r²SCAN+rVV10 gives polar orthorhombic (Pca21) HfO2 with Si on 6.25% of the cation sites and Sn on 6.25% of the cation sites (stress-free, one quasi-random Hf28Si2Sn2O64 cell, uniform polarization reversal with oxygen crossing the cation planes, through Pbcm) (remark: the polar phase is strongly distorted) a volume per cation site (at the transition state) of 32.37 Å³ and a calculated band gap (at the transition state) of 4.14 eV.
RPBE on r²SCAN geometries predicts that Ca impurity in aluminium (Al) (Fm-3m) (remark: the same calculation in r2SCAN missed its lab check on differences between solutes) has an equilibrium activation energy of diffusion by vacancies, from its most stable site of 0.88 eV.
rev-vdW-DF2 predicts that an ordered monolayer of the sulfonic acid C4H10O3S (R-SO3H → RSO3* + H*, R = butyl, H* on a surface anion) on bare tetragonal SrTiO3(001), SrO-ended (2.2 × 10¹⁴ molecules/cm², 2 per cell) (remark: this kind of calculation missed its lab check) has a monolayer thickness (from the uncoated surface's top atom to the molecules', not counting H) of 4.8 Å.
GGA-PBEsol predicts that perovskite SrZrO3 with 1 Al for Zr and 1 interstitial H in 8 formula units (lowest arrangement found, stress-free, space group P1) (remark: not checked against measurements) has a lowest zone-center optical phonon (41-atom cell, no LO-TO splitting) of 40 cm-1 and a highest zone-center optical phonon (41-atom cell, no LO-TO splitting) of 2797 cm-1.
DD-PBE0 on HSE06 geometries gives the B_N–Si_B pair in hexagonal boron nitride (at the measured lattice, charge 0, spin 1/2, about Cs symmetry, nucleus: N with 2 B at 1.43 to 1.45 Å and 1 Si at 1.66 Å, 3.01 Å from the atom with the most spin, mean of 2 alike) an isotropic ¹⁴N hyperfine coupling a of 0.41 MHz, an axial ¹⁴N hyperfine coupling b (A∥ = a + 2b) of 0.77 MHz, a quadrupole coupling eQVzz/h of ¹⁴N of -0.87 MHz and a net spin on the atom (in its Voronoi cell) of 0.010 electrons.
r²SCAN+rVV10 + harmonic transition-state theory on rescaled r²SCAN geometries and vibrations gives Br_i migration in Al3Ru2 (I4/mmm) (slowest axis ∥ [001]) (remark: not checked against measurements; the small cell strains the interstitial, raising its energy; the small cell strains the saddle, raising its energy; most of the impurity would be trapped at vacancies, so a measured diffusivity would be lower; reaching this path from the most stable site may cost more) a log10 of the diffusivity in m²/s (100 °C) of -48.9, a log10 of the diffusivity in m²/s (400 °C) of -29.6, a log10 of the diffusivity in m²/s (800 °C) of -20.7, an activation energy of diffusion (Arrhenius slope at 400 °C) of 3.20 eV and a log10 of the diffusion prefactor D0 in m²/s (400 °C) of -5.6.
HSE gives a pair made of substitutional fluorine on the carbon site and substitutional vanadium on the silicon site in 4H-carborundum (P63mc) (4H polytype, charge +2, spin 1, on the hexagonal site of C and the quasi-cubic site of Si, about C1 symmetry, nucleus: C with 3 Si at 1.85 to 1.86 Å and 1 V at 1.99 Å, 1.99 Å from the atom with the most spin) a principal ¹³C hyperfine value (smallest in size) of -14.3 MHz, a principal ¹³C hyperfine value (middle in size) of -14.7 MHz, a principal ¹³C hyperfine value (largest in size) of -15.0 MHz and a core-polarization part of the isotropic ¹³C hyperfine coupling of 2.46 MHz.
PBE0-D3(BJ)//ωB97X-D3(BJ) gives the gas-phase dissociative electron attachment e⁻ + Hf(OMe)3(OSiMe3) → Hf(OMe)3⁻ + OSiMe3 (remark: not checked against measurements) a thermochemical threshold energy at 0 K of 5.49 eV.
harmonic transition-state theory on r²SCAN+rVV10//rev-vdW-DF2 predicts that CH3CH(CH2)CH3 transfer from adsorbed Al(CH3CH(CH2)CH3)F to the Al/Ru-terminated RuAl(110) surface leaving adsorbed AlF (remark: the same calculation in rev-vdW-DF2 missed its lab check on barriers; the slab's lower magnetic state isn't used) has a log10 of the forward rate constant in s⁻¹ (200 °C) of 11.9, a log10 of the forward rate constant in s⁻¹ (300 °C) of 12.1, a log10 of the forward rate constant in s⁻¹ (400 °C) of 12.2 and a log10 of the backward rate constant in s⁻¹ (300 °C, per site at unit coverages) of 7.7.
HSE06 (relaxed in HSE06) + transition-state theory with r²SCAN prefactors predicts that hydrogen interstitial defect in amorphous In-Ga-Zn oxide of metal composition In:Ga:Zn = 4:1:1 (mean across samples) (remark: a learned potential made the glass; the activation energy is too high, to judge by measurements) has a log10 of the defect's diffusivity in cm²/s (charge +1, at 100 °C) of -18.7, a log10 of the defect's diffusivity in cm²/s (charge +1, at 200 °C) of -15.0, a log10 of the defect's diffusivity in cm²/s (charge +1, at 300 °C) of -12.6 and a log10 of the defect's diffusivity in cm²/s (charge +1, at 400 °C) of -10.9.
HSE06 ΔSCF on r²SCAN+rVV10 geometries gives a surface O atom (bonded to Zn, and to Ta of the adsorbate; accepting an H bond from O; level with the adsorbate-free surface's top heavy atom) beside the adsorbed product of the step O-H* + Ta(NMe2)5 → O-Ta(NMe2)4* + HNMe2 on ZnO(10-10) (wurtzite), hydroxylated, with 3.0 terminal OH/nm², 3.0 bridging OH/nm² and 3.0 H2O/nm² (surface concentration Γ = 0.75 nm⁻²) (remark: its lab check passed, but had no case like this; the product may have lower forms) a core-level O 1s binding energy (from the vacuum level of the adsorbate-free surface, calibrated to one measured line) of 534.83 eV and a core-level O 1s binding-energy shift (relative to the substrate's own line) of -0.12 eV.
PBEsol on HSE06 geometries gives the Lu_Hf–Cu_i pair in monoclinic hafnium(IV) oxide (P21/c) (charge -1, spin 1/2, about C1 symmetry, nucleus: Hf with 7 O at 2.03 to 2.28 Å, 4.31 Å from the atom with the most spin) (remark: this charge is never the stable one) a net spin on the atom (in its Voronoi cell) of 0.024 electrons.